{"compound": "ordered BeGe₀.₅Si₀.₅As₂", "space_group": "I4̄", "system": "aluminum at the silicon position (Al_Si)", "method": "r2SCAN with HSE06 band edges", "(0/-1) defect level above the top of the valence band [eV]": 0.04, "(0/-1) defect level below the bottom of the conduction band [eV]": 1.21}
{"compound": "GaN", "system": "phosphorus-manganese pair (P_N–Mn_Ga)", "method": "DFT (r2SCAN)", "(+2/+1) defect level above the top of the valence band [eV]": 0.37, "(+1/0) defect level above the top of the valence band [eV]": 0.99, "(0/-1) defect level above the top of the valence band [eV]": 2.07}